Computed values

HSE06@PBE predicts that the SrCdSbF (100) surface [P4/nmm] (t$_{film}$ = 6.6 Å) has a theoretical band gap of 0.61 eV.
HSE06 gives Ge9SnSi2 [Cm] a theoretical band gap of 0.34 eV.
LDA (VWN) predicts that a nanosheet of ordered Hf$_{0.5}$Zr$_{0.5}$S$_2$ [P2/m] (2 layers thick) has a theoretical band gap of 0.87 eV.
PBEsol predicts that the Ti$_2$HfCN$_2$ (010) surface [Immm] (t$_{film}$ = 8.9 Å) has a theoretical band gap of 0.00 eV.